According to ωB97M-V//PBE0-D3(BJ), the gas-phase reaction AlH(CH3)Br → Al(CH3) + HBr (remark: this method missed its lab check) has a molar reaction enthalpy at 298 K of 266.9 kJ mol⁻¹.

According to CCSD(T)//ωB97X-D3(BJ), the gas-phase formation of IrHCl2 and SiH3SiH2Cl from IrCl3 and Si2H6 via ligand exchange (remark: not checked against measurements; a large T1 diagnostic; strong spin-orbit coupling is left out) has a ΔH of reaction at 298 K of -106.5 kJ mol⁻¹.

At the PBE0-D3(BJ) level, the gas-phase reaction Sn(NEt2)4 + HF → SnF(NEt2)3 + HNEt2 (remark: not checked against measurements) shows an enthalpy change of the reaction at 298 K of -75.8 kJ mol⁻¹ and a ΔrS(298 K, 1 bar) of 69 J/(mol K).

At the ωB97M-V//PBE0-D3(BJ) level, the gas-phase reaction SiEt(OMe)3 → SiH(OMe)3 + C2H4 (remark: not checked against measurements) shows an enthalpy change of the reaction at 298 K of 138.1 kJ mol⁻¹, a reaction Gibbs free energy at 298 K and 1 bar of 91 kJ mol⁻¹, a reaction Gibbs free energy at 500 K and 1 bar of 58 kJ mol⁻¹ and a reaction Gibbs free energy at 700 K and 1 bar of 25 kJ mol⁻¹.

At the r²SCAN-D4//PBE0-D3(BJ) level, the gas-phase reaction Si(NMe2)3(OiPr) → SiH(NMe2)3 + Me2CO (remark: not checked against measurements) shows an enthalpy change of the reaction at 298 K of 168.6 kJ mol⁻¹.

At the r²SCAN-D4//PBE0-D3(BJ) level, the gas-phase reaction TaF4(NiPr2) → TaF4(NHiPr) + propene (remark: not checked against measurements) shows an enthalpy change of the reaction at 298 K of 68.4 kJ mol⁻¹.

At the ωB97M-V//PBE0-D3(BJ) level, the gas-phase reaction Ti(NEt2)4 + HF → TiF(NEt2)3 + HNEt2 (remark: not checked against measurements) shows an enthalpy change of the reaction at 298 K of -125.8 kJ mol⁻¹, a reaction Gibbs free energy at 298 K and 1 bar of -138 kJ mol⁻¹, a reaction Gibbs free energy at 500 K and 1 bar of -147 kJ mol⁻¹ and a reaction Gibbs free energy at 700 K and 1 bar of -155 kJ mol⁻¹.

According to ωB97M(2)//PBE0-D3(BJ), the gas-phase reaction AlEtCl2 → AlHCl2 + C2H4 (remark: not checked against measurements) has an enthalpy change of the reaction at 298 K of 130.0 kJ mol⁻¹.